r²SCAN+rVV10 run on V_O–NH complex near the a-Al₂O₃/monolayer MoS₂ interface, 1.5 Å into the a-Al₂O₃ from interface 1 (remark: one site in one model; not checked against measurements) finished: binding energy (positive if bound) relative to a free NH radical (charge +1 before and after) = 5.15 eV, binding energy (positive if bound) relative to a free NH radical (charge 0 before and after) = 7.20 eV
HISS run on O-vacancy defect with NH added, near the a-SiO₂/a-InGaZnO₄ heterointerface, 1.6 Å into the a-SiO₂ from interface 1 (remark: one site in one model; the passivant doesn't stay bonded at the defect; not checked against measurements) finished: binding energy (positive if bound) relative to a free NH radical (charge +2 before and after) = 0.56 eV, binding energy (positive if bound) relative to a free NH radical (Fermi level at the VBM of amorphous InGaZnO4) = 0.56 eV